Relaxed structures from a DFT study of Nb on Sc's site in ScAl7N8 (Cm)

They can include metastable forms and reference structures, such as a clean host or a free molecule. Learned potentials proposed many of the starting structures, and made any amorphous part.

A periodic cell (Al28N32NbSc3, charge -2, atomic moments summing to 2.4 μB), relaxed in r2SCAN with forces of up to 0.11 eV/Å left:
64
Lattice="-5.0116 6.3218 5.4805 5.0116 6.3218 -5.4805 -5.0257 6.3218 -5.484" pbc="T T T"
Al 0.061 11.114 -8.242
N -0.602 9.505 -7.387
Al -2.482 9.497 -7.308
Al -2.432 12.638 -7.277
N -0.531 12.642 -7.225
Al -0.04 6.331 -5.459
N 1.921 6.321 -5.451
N -2.705 6.384 -5.522
Al -4.97 9.469 -5.453
N 2.074 9.485 -5.467
Sc -5.007 12.671 -5.475
N -2.938 15.753 -5.467
Al -4.935 15.912 -5.48
N -3.007 9.502 -5.444
Sc 0.01 9.519 -5.45
N -2.935 12.636 -5.446
N -0.544 7.843 -4.474
Al -2.436 7.903 -4.521
Al 2.563 7.895 -4.545
N -5.628 8.019 -4.536
N -5.576 10.982 -4.511
Al -2.428 11.085 -4.495
Al -2.433 14.193 -4.504
N -5.576 14.35 -4.509
N -0.549 11.17 -4.407
N -5.775 17.177 -4.388
Al -4.955 7.829 -2.814
N -3.025 4.706 -2.67
Al 0.014 4.761 -2.717
N 1.908 4.762 -2.677
N -3.045 7.92 -2.711
Al 0.046 7.887 -2.722
N 1.955 7.873 -2.712
Al -4.964 11.031 -2.748
N -3.061 11.052 -2.701
N -3.072 14.249 -2.71
Al -4.974 14.277 -2.741
Al 0.069 11.118 -2.577
N -5.607 9.448 -1.987
N -0.615 6.329 -1.926
Al -7.483 9.469 -1.857
Al -7.417 12.647 -1.851
N -5.499 12.647 -1.871
N -0.654 12.713 -1.911
Al -2.415 3.149 -1.799
N -0.503 3.17 -1.81
Al -2.493 6.323 -1.834
N -0.535 9.445 -1.822
Al -2.439 9.478 -1.804
Al -2.504 12.658 -1.802
N -3.001 6.33 0.034
Sc -5.084 9.469 -0.018
N -3.013 9.475 -0.003
Al -4.958 6.32 0.081
Nb -9.856 12.441 0.109
Al -2.432 4.723 0.944
Al -2.438 7.95 0.942
Al -7.522 11.103 0.939
N -5.567 7.805 1.026
Al -2.558 11.046 0.964
N -5.592 11.148 1.004
N -3.02 4.748 2.746
Al -4.962 7.892 2.788
N -3.045 7.906 2.756

A periodic cell (Al28N32NbSc3, charge -2, atomic moments summing to 2.4 μB), relaxed in r2SCAN with forces of up to 0.55 eV/Å left:
64
Lattice="-5.0116 6.3218 5.4805 5.0116 6.3218 -5.4805 -5.0257 6.3218 -5.484" pbc="T T T"
Al -0.012 11.08 -8.199
N -0.65 9.507 -7.4
Al -2.526 9.499 -7.314
Al -2.456 12.658 -7.273
N -0.541 12.659 -7.238
Al -0.086 6.337 -5.459
N 1.877 6.337 -5.46
Al -4.981 9.352 -5.485
Sc -0.032 9.513 -5.456
N 2.036 9.478 -5.485
N -2.964 12.659 -5.451
Al -4.98 15.965 -5.484
N -2.701 6.337 -5.433
N -3.008 9.517 -5.448
N -3.007 15.8 -5.449
N -0.578 7.847 -4.462
Al -2.47 7.92 -4.526
Al 2.51 7.897 -4.526
N -5.596 10.932 -4.54
Al -2.466 11.099 -4.504
Al -2.465 14.218 -4.504
N -5.595 14.386 -4.539
N -5.682 7.966 -4.423
N -0.579 11.17 -4.439
N -5.683 17.351 -4.423
Al -5.04 11.039 -2.76
Al -5.039 14.28 -2.76
N -3.112 4.747 -2.717
Al 0.012 4.776 -2.711
N 1.912 4.782 -2.689
Al -5.024 7.915 -2.719
N -3.112 7.927 -2.716
Al 0.012 7.897 -2.711
N 1.913 7.891 -2.689
N -3.144 11.044 -2.726
N -3.144 14.273 -2.726
Al 0.039 11.112 -2.614
N -0.82 12.659 -2.042
N -0.65 6.336 -1.924
N -5.661 9.488 -1.92
N -5.57 12.659 -1.873
Al -2.471 3.171 -1.824
N -0.573 3.211 -1.834
Al -2.529 6.336 -1.841
Al -7.537 9.495 -1.834
Al -2.47 9.502 -1.824
N -0.573 9.461 -1.833
Al -7.528 12.658 -1.82
Al -2.634 12.659 -1.834
N -3.023 6.337 0.021
Sc -0.018 6.337 0.016
Sc -5.043 9.483 0.024
N -2.975 9.517 -0.004
Al -4.984 6.337 0.092
Al -2.448 4.711 0.922
Al -2.448 7.962 0.922
N -5.59 7.826 1.042
Al -7.481 11.075 0.954
N -5.59 11.148 1.017
Al -2.502 11.098 0.954
N -3.042 4.739 2.713
N -3.042 7.934 2.713
Al -4.972 7.883 2.866
Nb -4.83 6.336 5.28

A periodic cell (Al28N32NbSc3, charge -2), relaxed in r2SCAN with forces of up to 0.36 eV/Å left:
64
Lattice="-5.0116 6.3218 5.4805 5.0116 6.3218 -5.4805 -5.0257 6.3218 -5.484" pbc="T T T"
Al -0.015 11.094 -8.204
N -0.659 9.524 -7.386
Al -2.533 9.486 -7.294
Al -2.449 12.635 -7.27
Al -2.485 15.759 -7.338
N -0.536 12.651 -7.23
Al -0.082 6.344 -5.458
N 2.05 9.453 -5.511
N -3.001 15.804 -5.462
N 1.857 6.334 -5.44
N -2.839 6.361 -5.384
Al -4.983 9.395 -5.45
N -3.013 9.511 -5.429
Sc -0.023 9.531 -5.43
N -2.957 12.651 -5.448
N -5.553 10.972 -4.564
N -0.593 7.846 -4.477
Al -2.474 7.926 -4.485
Al 2.559 7.887 -4.529
Al -2.453 11.109 -4.469
Al -2.487 14.224 -4.52
N -5.612 14.426 -4.524
N -5.65 17.435 -4.45
N -5.633 7.971 -4.447
N -0.556 11.192 -4.372
Al -5.058 11.039 -2.761
N -3.113 4.741 -2.707
Al 0.013 4.779 -2.708
N 1.914 4.761 -2.687
N 1.924 7.846 -2.699
Al -5.011 7.897 -2.736
N -3.109 7.928 -2.693
Al 0.018 7.876 -2.726
N -3.146 11.06 -2.696
Al -5.071 14.286 -2.748
N -3.174 14.278 -2.741
Al 0.167 11.11 -2.536
N -0.869 12.798 -1.976
N -0.65 6.325 -1.923
N -0.577 9.415 -1.854
N -5.623 9.466 -1.919
N -5.603 12.651 -1.852
Al -2.476 3.162 -1.835
N -0.56 3.205 -1.826
Al -2.527 6.339 -1.834
Al -2.461 9.498 -1.812
Al -7.619 12.521 -1.827
Al -2.688 12.687 -1.811
Al 0.046 9.703 -0.054
N -3.016 6.335 0.029
Sc -0.011 6.386 0.011
Sc -5.032 9.51 0.008
N -2.963 9.527 0.021
Al -4.977 6.328 0.094
Al -2.401 4.684 0.873
N -5.608 7.842 0.993
Al -2.457 7.959 0.955
Al -7.488 11.077 0.97
Al -2.485 11.111 0.967
N -5.614 11.164 1.019
N -2.924 4.606 2.621
Al -5.019 7.949 2.751
N -3.105 7.905 2.767
Nb -4.855 6.25 5.127

A periodic cell (Al28N32NbSc3, charge -2, atomic moments summing to 1.4 μB), relaxed in r2SCAN with forces of up to 0.22 eV/Å left:
64
Lattice="-5.0116 6.3218 5.4805 5.0116 6.3218 -5.4805 -5.0257 6.3218 -5.484" pbc="T T T"
Al -0.013 11.091 -8.201
N -0.643 9.51 -7.405
Al -2.521 9.506 -7.319
Al -2.458 12.661 -7.269
N -0.542 12.66 -7.223
N -2.704 6.328 -5.453
Al -0.082 6.333 -5.464
N 1.872 6.339 -5.46
Al -4.982 9.341 -5.488
N -3.004 9.515 -5.454
Sc -0.033 9.504 -5.462
N 2.036 9.479 -5.48
Al -4.974 16.001 -5.499
N -2.968 12.656 -5.447
N -2.998 15.795 -5.444
N -0.584 7.84 -4.466
Al -2.479 7.913 -4.533
Al 2.503 7.894 -4.52
N -5.599 10.93 -4.533
Al -2.471 11.094 -4.511
Al -2.463 14.214 -4.502
N -5.586 14.401 -4.546
N -5.693 7.951 -4.405
N -0.582 11.161 -4.441
N -5.689 17.368 -4.415
Al -5.034 11.037 -2.76
Al -5.029 14.285 -2.768
N -3.111 4.747 -2.718
Al 0.012 4.776 -2.71
N 1.911 4.787 -2.688
Al -5.029 7.91 -2.708
N -3.118 7.921 -2.717
Al 0.006 7.887 -2.711
N 1.906 7.895 -2.685
N -3.14 11.046 -2.728
N -3.132 14.266 -2.72
Al 0.023 11.078 -2.64
N -0.793 12.633 -2.019
N -0.652 6.331 -1.92
N -5.667 9.491 -1.918
N -5.566 12.664 -1.882
Al -2.467 3.172 -1.824
N -0.572 3.21 -1.838
Al -2.528 6.334 -1.842
N -0.585 9.449 -1.846
Al -7.546 9.501 -1.827
Al -2.478 9.498 -1.827
Al -7.507 12.677 -1.832
Al -2.627 12.652 -1.828
Nb -9.857 12.698 -0.188
N -3.018 6.34 0.024
Sc -0.022 6.34 0.018
Sc -5.05 9.48 0.028
N -2.979 9.52 -0.008
Al -4.98 6.331 0.096
Al -2.449 4.712 0.929
Al -2.438 7.973 0.919
Al -7.484 11.073 0.947
N -5.587 7.817 1.047
N -5.589 11.149 1.017
Al -2.499 11.104 0.955
N -3.062 4.755 2.726
N -3.033 7.945 2.706
Al -4.963 7.88 2.862

A periodic cell (Al28N32NbSc3, charge -3, atomic moments summing to 0.6 μB), relaxed in r2SCAN with forces of up to 0.17 eV/Å left:
64
Lattice="-5.0116 6.3218 5.4805 5.0116 6.3218 -5.4805 -5.0257 6.3218 -5.484" pbc="T T T"
Al 0.117 11.104 -8.259
N -0.58 9.527 -7.394
Al -2.474 9.522 -7.318
Al -2.421 12.626 -7.282
N -0.51 12.646 -7.203
Al -0.091 6.34 -5.487
N -2.79 6.411 -5.541
N 1.841 6.361 -5.49
Al -4.952 9.466 -5.456
Sc -4.999 12.72 -5.471
N -2.713 15.642 -5.538
Al -4.81 15.999 -5.538
N -2.99 9.514 -5.447
Sc 0.023 9.523 -5.438
N 2.091 9.482 -5.449
N -2.927 12.615 -5.446
Nb -4.932 18.561 -5.255
Al 2.59 7.874 -4.571
N -5.588 7.993 -4.562
N -0.572 7.839 -4.496
Al -2.451 7.904 -4.539
N -5.556 11.001 -4.534
Al -2.4 11.079 -4.489
Al -2.379 14.141 -4.5
N -5.544 14.453 -4.529
N -0.521 11.16 -4.375
N -6.011 17.327 -4.311
Al -4.943 7.827 -2.819
Al 0.049 7.866 -2.753
Al -4.947 11.048 -2.768
Al -4.962 14.303 -2.755
Al -0.041 4.755 -2.709
N 1.844 4.768 -2.65
N -3.049 7.902 -2.726
N 1.971 7.853 -2.749
N -3.047 11.061 -2.704
N -3.058 14.246 -2.717
N -2.962 4.702 -2.591
Al 0.096 11.089 -2.448
N -5.565 9.456 -2.048
N -0.603 6.337 -1.915
Al -7.433 9.445 -1.912
N -0.559 9.373 -1.858
Al -7.43 12.659 -1.855
N -5.519 12.661 -1.901
N -0.631 12.712 -1.85
Al -2.392 3.138 -1.778
N -0.496 3.153 -1.8
Al -2.473 6.33 -1.817
Al -2.453 9.465 -1.801
Al -2.488 12.662 -1.795
Sc -5.223 9.451 -0.022
N -3.094 9.489 -0.02
Al -4.919 6.307 0.11
N -2.962 6.357 0.052
Al -2.414 4.735 0.942
Al -2.43 8.013 0.934
Al -7.672 11.064 0.915
Al -2.757 11.085 0.953
N -5.617 11.167 0.998
N -5.524 7.763 1.075
N -2.993 4.744 2.741
Al -4.937 7.874 2.825
N -3.022 7.928 2.753

A periodic cell (Al56N64NbSc7, charge +2), relaxed in r2SCAN with forces of up to 0.14 eV/Å left:
128
Lattice="-10.0372 -6.3218 -0.0035 10.0372 -6.3218 0.0035 0.0141 -6.3218 10.9645" pbc="T T T"
N -2.939 -9.49 0.002
N 1.982 -9.486 0.016
N -8.093 -6.322 -0.003
Al -4.967 -6.322 0.026
N -3.024 -6.322 0.016
Sc -0.006 -6.322 0.01
Al 5.024 -6.321 0.027
N 7.006 -6.321 0.019
Nb 10.026 -6.323 0.003
N -2.939 -3.153 0.002
N 1.983 -3.157 0.016
Al -2.528 -11.052 0.949
N -0.561 -11.048 0.942
Al -2.462 -7.918 0.949
Al -2.462 -4.726 0.949
N -0.561 -1.597 0.942
Al 2.554 -11.037 0.973
N -0.578 -8.016 0.988
Al -7.483 -7.928 0.969
Al 2.556 -7.881 0.951
Al 7.509 -7.913 0.951
N -5.625 -7.794 0.979
N 4.443 -7.817 0.987
N -5.625 -4.849 0.979
Al 2.556 -4.763 0.951
N 4.443 -4.826 0.987
N -0.577 -4.627 0.987
Al -4.989 -7.879 2.747
Al 0.04 -7.921 2.749
Al -4.989 -4.764 2.746
N -3.081 -4.755 2.75
Al 0.04 -4.723 2.749
Al -4.993 -11.08 2.752
N -3.075 -11.079 2.752
Al 0.041 -11.051 2.79
N 1.931 -11.051 2.756
Al -9.996 -7.914 2.786
N -8.106 -7.915 2.752
N -3.081 -7.888 2.75
N 1.945 -7.918 2.756
Al 5.044 -7.885 2.755
N 6.963 -7.886 2.755
N 1.945 -4.726 2.756
N -0.632 -9.492 3.523
N -5.649 -6.322 3.54
N 4.394 -6.322 3.546
N -0.632 -3.152 3.523
Al -2.518 -9.48 3.641
Al 7.519 -9.486 3.643
Al 2.51 -6.322 3.643
Al -2.444 -12.644 3.664
N -0.523 -12.643 3.656
Al 2.515 -12.644 3.651
Al -7.455 -9.49 3.665
N -5.54 -9.479 3.657
Al 2.582 -9.476 3.668
N 4.497 -9.486 3.66
Al -2.442 -6.322 3.658
N -0.521 -6.321 3.66
N -2.948 -12.643 5.48
Al 0.04 -12.644 5.519
N 1.989 -12.644 5.498
Sc 5.015 -12.643 5.48
N -7.982 -9.481 5.481
Al -4.978 -9.482 5.508
N -3.021 -9.483 5.498
Sc -0.018 -9.472 5.475
N 2.055 -9.485 5.484
Al 5.059 -9.483 5.511
N 7.016 -9.482 5.501
Sc 10.019 -9.493 5.479
N -2.947 -6.322 5.482
Al 0.045 -6.322 5.51
N 1.994 -6.322 5.5
Sc 5.016 -6.322 5.484
Al -2.459 -14.207 6.427
Al 2.559 -14.239 6.427
Al -2.459 -11.08 6.427
Al 7.572 -11.079 6.427
Al -7.477 -11.045 6.414
Al 2.559 -11.048 6.427
Al -2.465 -7.886 6.424
Al 2.56 -7.92 6.418
N -0.572 -14.137 6.469
N -0.572 -11.151 6.468
N -5.597 -10.968 6.472
N 4.444 -10.968 6.472
N -5.593 -7.997 6.468
N 4.441 -7.997 6.475
N -0.579 -7.795 6.493
N -0.579 -4.848 6.492
Al -4.978 -14.244 8.228
N -3.071 -14.238 8.241
Al 0.044 -14.198 8.225
N 1.949 -14.21 8.241
N -8.09 -11.077 8.241
Al 0.044 -11.09 8.225
N 1.949 -11.077 8.241
N 6.974 -11.052 8.245
Al -9.98 -11.041 8.214
Al -4.978 -11.043 8.228
N -3.071 -11.049 8.241
Al 5.053 -11.043 8.228
Al -4.984 -7.922 8.224
N -3.064 -7.913 8.242
Al 0.057 -7.925 8.219
N 1.948 -7.889 8.244
N -0.609 -12.644 9.037
N -5.631 -9.483 9.031
N 4.407 -9.483 9.034
Al -2.43 -15.801 9.135
N -0.509 -15.806 9.147
Al 2.529 -15.796 9.119
Al -7.44 -12.644 9.086
Al -2.494 -12.644 9.119
Al 2.594 -12.644 9.136
N 4.517 -12.643 9.145
Al 7.472 -12.644 9.128
Al -2.43 -9.487 9.135
N -0.509 -9.482 9.146
Al 2.529 -9.491 9.119
N -0.591 -6.322 9.122
N -5.547 -12.644 9.157
Sc -5.005 -15.793 10.961
Al 0.066 -15.773 10.963
N 2.082 -12.644 10.962
Sc -5.006 -9.494 10.961
Al 0.066 -9.514 10.962

A periodic cell (Al56N64NbSc7, atomic moments summing to 1.5 μB), relaxed in r2SCAN:
128
Lattice="-10.0372 -6.3218 -0.0035 10.0372 -6.3218 0.0035 0.0141 -6.3218 10.9645" pbc="T T T"
Sc -5.035 -9.471 -0.001
N -2.961 -9.475 -0.001
Al 0.061 -9.459 0.028
N 2.001 -9.473 0.016
N -8.052 -6.321 0.005
Al -4.991 -6.322 0.03
N -3.038 -6.322 0.015
N 2.081 -6.322 0.001
Al 5.081 -6.322 0.03
N 7.068 -6.322 0.016
Sc -5.035 -3.172 -0.001
N -2.96 -3.169 -0.002
Al 0.061 -3.184 0.028
N 2.001 -3.17 0.016
Al 2.519 -11.094 0.94
Al -7.518 -7.871 0.937
Al -2.465 -7.912 0.944
Al 2.571 -7.883 0.948
Al 2.571 -4.76 0.948
Al -2.465 -4.732 0.943
Al -2.464 -11.022 0.959
N -0.574 -10.912 1.019
N -0.582 -7.986 0.988
Al 7.574 -7.944 0.962
N -5.623 -7.8 0.988
N 4.459 -7.804 0.989
N -5.623 -4.842 0.987
N 4.459 -4.839 0.988
N -0.581 -4.657 0.988
N -0.574 -1.732 1.019
Al -4.979 -11.082 2.75
Al -4.993 -7.882 2.744
Al 0.038 -7.919 2.747
Al -4.993 -4.761 2.743
Al 0.038 -4.724 2.747
N -3.073 -11.076 2.762
Al 0.051 -11.035 2.769
N 1.948 -11.046 2.767
Al -9.986 -7.931 2.765
N -8.09 -7.919 2.763
N -3.08 -7.888 2.753
N 1.949 -7.915 2.756
Al 5.058 -7.883 2.754
N 6.964 -7.889 2.765
N -3.08 -4.756 2.753
N 1.949 -4.728 2.756
N -5.64 -6.321 3.549
N 4.398 -6.321 3.548
Al 2.515 -12.644 3.644
Al -2.507 -9.479 3.644
N -0.624 -9.475 3.551
Al 7.53 -9.487 3.648
Al 2.515 -6.322 3.645
N -0.624 -3.168 3.551
Al -2.429 -12.644 3.657
N -0.512 -12.644 3.661
Al -7.447 -9.484 3.656
N -5.531 -9.484 3.661
Al 2.591 -9.481 3.66
N 4.506 -9.481 3.664
Al -2.434 -6.322 3.654
N -0.514 -6.322 3.661
N -2.94 -12.644 5.48
Al 0.043 -12.644 5.515
N 1.995 -12.644 5.502
N -7.958 -9.483 5.48
Al -4.976 -9.484 5.51
N -3.024 -9.485 5.499
Sc 0.007 -9.484 5.481
N 2.079 -9.482 5.483
Al 5.062 -9.482 5.513
N 7.013 -9.481 5.502
Sc -5.013 -6.322 5.48
N -2.941 -6.322 5.48
Al 0.043 -6.322 5.509
N 1.997 -6.322 5.5
Sc 5.025 -6.322 5.482
Sc 0.007 -3.159 5.481
Al -2.457 -14.208 6.43
Al 2.565 -14.239 6.429
Al -2.457 -11.079 6.43
Al 7.582 -11.075 6.426
Al -7.47 -11.049 6.425
Al 2.565 -11.049 6.429
Al -2.455 -7.891 6.422
Al 2.567 -7.916 6.429
N -0.572 -14.13 6.475
N -0.572 -11.157 6.474
N -5.588 -10.971 6.471
N 4.447 -10.969 6.474
N -5.59 -7.996 6.47
N 4.45 -7.994 6.473
N -0.573 -7.812 6.464
N -0.573 -4.832 6.464
Al -4.983 -14.237 8.233
N -3.071 -14.237 8.241
Al 0.045 -14.203 8.233
N 1.955 -14.208 8.241
Al -9.978 -11.069 8.211
N -8.082 -11.074 8.233
N -3.071 -11.051 8.241
Al 0.045 -11.084 8.232
N 1.955 -11.08 8.241
Al -4.984 -11.05 8.234
Al 5.063 -11.04 8.231
N 6.968 -11.043 8.236
Al -4.975 -7.926 8.228
N -3.069 -7.923 8.232
Al 0.059 -7.897 8.215
N 1.955 -7.892 8.236
N -0.615 -12.644 9.031
N -5.633 -9.483 9.025
N 4.405 -9.483 9.028
N -0.621 -6.322 8.963
Al -2.428 -15.804 9.143
N -0.506 -15.806 9.149
Al 2.524 -15.805 9.123
Al -2.499 -12.644 9.125
Al 2.603 -12.644 9.143
N 4.526 -12.644 9.15
Al 7.53 -12.644 9.095
Al -2.427 -9.484 9.143
N -0.506 -9.481 9.149
Al 2.524 -9.482 9.123
Al -7.482 -12.644 9.163
N -5.548 -12.643 9.153
Sc 0.021 -12.644 10.963
Nb 9.827 -12.644 10.964

A periodic cell (Al56N64NbSc7, charge -2, atomic moments summing to 2.4 μB), relaxed in r2SCAN:
128
Lattice="-10.0372 -6.3218 -0.0035 10.0372 -6.3218 0.0035 0.0141 -6.3218 10.9645" pbc="T T T"
N 2.021 -9.473 0.015
N -7.755 -6.322 0.049
Al -5.03 -6.322 0.024
N -3.036 -6.322 0.016
Sc -0.031 -6.322 0
Al 5.027 -6.322 0.034
N 6.95 -6.322 0.014
N 2.021 -3.171 0.015
Al -2.464 -11.073 0.945
Al 2.572 -11.068 0.946
Al -7.465 -7.898 0.943
Al -2.456 -7.936 0.93
Al 2.536 -7.887 0.94
Al 7.573 -7.893 0.948
Al 2.536 -4.757 0.94
Al -2.456 -4.708 0.931
N -0.569 -8.036 0.961
N -5.562 -7.833 1.004
N 4.419 -7.802 0.997
N -5.562 -4.81 1.004
N 4.418 -4.841 0.997
N -0.569 -4.608 0.963
N -0.627 -11.002 1.052
N -0.627 -1.642 1.051
Al -10.01 -7.906 2.747
Al -4.963 -7.887 2.749
Al 0.025 -7.938 2.728
Al 5.042 -7.882 2.749
Al -4.963 -4.756 2.749
Al 5.042 -4.761 2.749
Al 0.025 -4.705 2.729
N -3.096 -11.081 2.768
Al 0.027 -11.06 2.751
N 1.945 -11.048 2.76
N -8.092 -7.918 2.756
N -3.057 -7.89 2.759
N 1.937 -7.921 2.753
N 6.941 -7.885 2.772
N -3.057 -4.754 2.76
N 1.937 -4.723 2.754
N -5.629 -6.322 3.546
N 4.377 -6.322 3.542
Al 2.517 -12.644 3.632
Al -7.456 -9.478 3.648
Al -2.496 -9.489 3.641
N -0.618 -9.485 3.562
Al 7.541 -9.476 3.645
Al 2.494 -6.322 3.633
N -0.618 -3.158 3.563
Al -2.434 -12.644 3.657
N -0.521 -12.644 3.69
N -5.536 -9.48 3.66
Al 2.581 -9.488 3.651
N 4.501 -9.485 3.663
Al -2.415 -6.322 3.658
N -0.505 -6.322 3.652
Sc 0.005 -15.808 5.497
N -2.949 -12.644 5.481
Al 0.034 -12.643 5.514
N 1.99 -12.644 5.493
N -7.959 -9.478 5.465
Al -4.971 -9.478 5.503
N -3.021 -9.477 5.499
Sc 0.006 -9.48 5.496
N 2.079 -9.488 5.468
Al 5.066 -9.487 5.506
N 7.016 -9.488 5.502
Sc -5.003 -6.322 5.48
N -2.93 -6.322 5.484
Al 0.042 -6.322 5.53
N 2.001 -6.322 5.485
Sc 5.02 -6.322 5.469
Al -2.465 -14.209 6.431
Al 2.55 -14.238 6.422
Al -2.465 -11.078 6.43
Al 7.605 -11.08 6.447
Al -7.469 -11.045 6.404
N -5.583 -10.966 6.448
Al 2.55 -11.049 6.422
Al -2.431 -7.886 6.443
Al 2.568 -7.921 6.407
N -0.583 -14.123 6.471
N -0.583 -11.163 6.47
N 4.43 -10.973 6.459
N -5.607 -7.993 6.455
N 4.454 -7.999 6.451
N -0.553 -7.818 6.485
N -0.553 -4.826 6.485
N -3.091 -14.234 8.232
Al 0.022 -14.202 8.232
N 1.938 -14.209 8.233
N -8.054 -11.058 8.186
Al -4.999 -11.053 8.221
N -3.09 -11.053 8.232
Al 0.023 -11.085 8.232
N 1.939 -11.079 8.233
Al 5.033 -11.037 8.221
N 6.918 -11.034 8.227
Al -5.005 -7.929 8.217
N -3.119 -7.932 8.223
N 1.984 -7.909 8.189
Al 5.038 -7.913 8.225
Al -9.976 -11.094 8.319
Al 0.062 -7.872 8.323
N -0.782 -6.322 8.884
N -0.632 -12.643 9.024
N -5.645 -9.485 9.014
N 4.392 -9.481 9.018
Al -2.445 -15.805 9.131
N -0.549 -15.765 9.116
Al 2.512 -15.816 9.117
N -5.538 -12.644 9.124
Al -2.519 -12.644 9.123
Al 2.57 -12.644 9.137
N 4.486 -12.644 9.139
Al 7.454 -12.644 9.114
Al -2.445 -9.483 9.132
N -0.549 -9.523 9.117
Al 2.512 -9.472 9.117
Al -7.509 -12.644 9.155
Nb 0.156 -6.321 10.754
Al 0.062 -15.941 10.953
N -2.955 -15.821 10.957
Sc 5.013 -15.791 10.957
N 2.065 -12.644 10.96
N -2.955 -9.467 10.957
Sc 5.014 -9.496 10.957
Al 0.062 -9.348 10.954

A periodic cell (Al56N64NbSc7, charge -1, atomic moments summing to 1.9 μB), relaxed in r2SCAN with forces of up to 0.11 eV/Å left:
128
Lattice="-10.0372 -6.3218 -0.0035 10.0372 -6.3218 0.0035 0.0141 -6.3218 10.9645" pbc="T T T"
N -2.951 -9.49 0.002
Al 0.033 -9.504 0.036
N 1.993 -9.478 0.021
N -7.85 -6.291 0.017
Al -4.996 -6.321 0.031
N -3.03 -6.317 0.019
Sc -0.014 -6.302 0.003
N 2.063 -6.327 0.001
Al 5.046 -6.326 0.036
N 6.986 -6.328 0.019
N -2.97 -3.156 -0.001
N 2.039 -3.189 0.02
Sc 5.009 -3.173 0.003
Al -2.428 -11.068 0.937
Al -7.482 -7.892 0.925
Al -2.462 -7.92 0.944
Al 2.544 -7.887 0.947
Al -2.45 -4.711 0.942
Al 2.565 -11.065 0.959
N -0.562 -10.986 0.983
N -0.577 -7.992 0.988
Al 7.536 -7.913 0.971
N -5.582 -7.819 0.995
N 4.428 -7.81 0.999
N -5.579 -4.822 1
Al 2.557 -4.766 0.951
N 4.439 -4.847 1.001
N -0.565 -4.609 0.97
N -0.659 -1.697 1.093
Al -4.978 -11.088 2.749
Al 0.035 -11.052 2.732
Al -4.975 -7.888 2.747
Al 0.031 -7.923 2.75
Al 0.029 -4.71 2.736
N -3.071 -11.081 2.758
N 1.948 -11.048 2.766
Al -10.01 -7.918 2.782
N -8.096 -7.919 2.754
N -3.067 -7.89 2.762
N 1.942 -7.92 2.76
Al 5.034 -7.885 2.762
N 6.931 -7.889 2.786
Al -4.975 -4.759 2.752
N -3.066 -4.756 2.762
N 1.939 -4.727 2.762
N -5.633 -6.325 3.547
Al 2.517 -12.646 3.636
Al -2.495 -9.488 3.643
N -0.615 -9.485 3.554
Al 2.501 -6.32 3.645
N 4.383 -6.32 3.554
N -0.627 -3.168 3.57
Al -2.434 -12.645 3.66
N -0.518 -12.639 3.682
Al -7.45 -9.484 3.654
N -5.53 -9.486 3.664
Al 2.577 -9.488 3.665
N 4.494 -9.489 3.67
Al 7.529 -9.481 3.652
Al -2.424 -6.324 3.66
N -0.51 -6.32 3.665
Sc 0.006 -15.801 5.488
N -2.949 -12.644 5.484
Al 0.039 -12.643 5.513
N 1.994 -12.649 5.497
N -7.959 -9.485 5.48
Al -4.974 -9.485 5.513
N -3.02 -9.482 5.504
Sc -0.003 -9.472 5.498
N 2.071 -9.488 5.482
Al 5.057 -9.487 5.513
N 7.006 -9.484 5.506
Sc -5.011 -6.326 5.481
N -2.939 -6.326 5.485
Al 0.039 -6.332 5.529
N 1.995 -6.323 5.499
Sc 5.018 -6.321 5.482
Al -2.461 -14.209 6.43
Al 2.56 -14.241 6.428
Al -7.479 -11.054 6.428
Al -2.456 -11.081 6.432
Al 2.555 -11.052 6.427
Al 7.578 -11.077 6.432
Al -2.436 -7.887 6.445
Al 2.563 -7.922 6.422
N -0.578 -14.129 6.476
N -0.575 -11.164 6.467
N -5.597 -10.97 6.47
N 4.437 -10.975 6.47
N -5.596 -7.998 6.469
N 4.451 -7.998 6.465
N -0.556 -7.811 6.511
N -0.578 -4.827 6.458
N -3.072 -14.241 8.238
Al 0.034 -14.204 8.237
N 1.946 -14.214 8.238
Al -10.009 -11.059 8.218
N -8.097 -11.083 8.236
Al -4.984 -11.052 8.23
N -3.082 -11.055 8.235
Al 0.03 -11.092 8.227
N 1.946 -11.086 8.238
Al 5.048 -11.042 8.23
N 6.944 -11.038 8.232
Al -4.985 -7.927 8.23
N -3.086 -7.92 8.24
N 1.987 -7.903 8.216
Al 5.055 -7.922 8.231
Al 0.067 -7.873 8.339
N -0.624 -12.651 9.029
N -5.646 -9.489 9.02
N 4.406 -9.486 9.027
N -0.689 -6.26 8.961
Al -2.432 -15.807 9.143
N -0.514 -15.792 9.144
Al 2.51 -15.814 9.128
Al -7.455 -12.665 9.146
N -5.524 -12.646 9.137
Al -2.508 -12.645 9.124
Al 2.585 -12.648 9.143
N 4.502 -12.647 9.147
Al 7.503 -12.633 9.124
Al -2.433 -9.489 9.139
N -0.543 -9.535 9.116
Al 2.523 -9.484 9.126
Nb 0.095 -6.501 10.866
Sc 5.018 -15.801 10.962
Al 0.078 -9.376 10.953
